{"compound": "α-quartz SiO2", "space_group": "P3221", "system": "C on Si's site next to interstitial H, charge -1", "method": "r²SCAN", "remark": "such values missed their lab check", "oxygen 1s initial-state chemical shift in binding energy, referenced to the perfect lattice and averaged over the 2 atoms in the lower-valued of 2 distinct sets lying 1.7 Å from the centre of the defect [eV]": -0.66, "initial-state ΔE_B(O 1s) w.r.t. perfect crystal (one atom at r = 1.7 Å from defect center, higher-valued of 2 site types at this r) [eV]": -0.55, "O 1s XPS binding energy shift from the pristine host (initial-state approximation, one atom 2.2 Å away from the defect center) [eV]": -3.98, "Si 2p XPS binding energy shift from the pristine host (initial-state approximation, one atom 2.8 Å away from the defect center) [eV]": -0.57, "average change in silicon 2p binding energy from its perfect-crystal value for 2 atoms 3.0 Å from the defect center (initial-state approximation) [eV]": -0.63, "Si 2p XPS binding energy shift from the pristine host (initial-state approximation, one atom 3.1 Å away from the defect center) [eV]": -2.38}
{"compound": "m-HfO2", "system": "C in an interstitial position (C(i)), net charge +4 e", "method": "r²SCAN", "remark": "such values missed their lab check", "initial-state O 1s BE shift vs. pristine bulk (one atom at 2.9 Å from the defect center, highest-valued of 3 distinct environments there) [eV]": 0.79, "initial-state O 1s ΔBE referenced to the defect-free host (1 atom, distance to defect center 3.2 Å, algebraic minimum over 2 nonequivalent sites at that distance) [eV]": 0.78, "initial-state ΔE_B(O 1s) w.r.t. perfect crystal (one atom at r = 3.2 Å from defect center, higher-valued of 2 site types at this r) [eV]": 0.92, "initial-state O 1s ΔBE referenced to the defect-free host (1 atom, distance to defect center 3.3 Å, algebraic minimum over 2 nonequivalent sites at that distance) [eV]": 0.72, "initial-state ΔE_B(O 1s) w.r.t. perfect crystal (one atom at r = 3.3 Å from defect center, higher-valued of 2 site types at this r) [eV]": 0.88, "O 1s XPS binding energy shift from the pristine host (initial-state approximation, one atom 3.6 Å away from the defect center) [eV]": 1.03}
{"compound": "bixbyite In2O3", "space_group": "Ia-3", "system": "F-Mg pair (F(O)–Mg(In)), charge state 0, at the In site with 6 O neighbors at 2.18 Å", "method": "r²SCAN", "remark": "such values missed their lab check", "average change in oxygen 1s binding energy from its perfect-crystal value for 2 atoms 2.2 Å from the defect center (initial-state approximation) [eV]": -0.29, "O 1s XPS binding energy shift from the pristine host (initial-state approximation, one atom 2.4 Å away from the defect center) [eV]": -0.47, "O 1s XPS binding energy shift from the pristine host (initial-state approximation, one atom 2.5 Å away from the defect center) [eV]": -0.47, "O 1s XPS binding energy shift from the pristine host (initial-state approximation, one atom 3.1 Å away from the defect center) [eV]": -0.49, "O 1s XPS binding energy shift from the pristine host (initial-state approximation, one atom 3.3 Å away from the defect center) [eV]": 0.11, "O 1s XPS binding energy shift from the pristine host (initial-state approximation, one atom 3.4 Å away from the defect center) [eV]": 0.29}
{"compound": "monoclinic ZrO2", "space_group": "P21/c", "system": "vacancy-H pair (V(Zr)–H(i)), net charge -3 e", "method": "r²SCAN", "remark": "such values missed their lab check", "O 1s XPS binding energy shift from the pristine host (initial-state approximation, one atom 1.5 Å away from the defect center) [eV]": -0.11, "O 1s XPS binding energy shift from the pristine host (initial-state approximation, one atom 1.9 Å away from the defect center) [eV]": -1.06, "O 1s XPS binding energy shift from the pristine host (initial-state approximation, one atom 2.3 Å away from the defect center) [eV]": -1.07, "O 1s XPS binding energy shift from the pristine host (initial-state approximation, one atom 2.6 Å away from the defect center) [eV]": -1.00, "O 1s XPS binding energy shift from the pristine host (initial-state approximation, one atom 2.7 Å away from the defect center) [eV]": -1.10, "O 1s XPS binding energy shift from the pristine host (initial-state approximation, one atom 2.8 Å away from the defect center) [eV]": -1.17}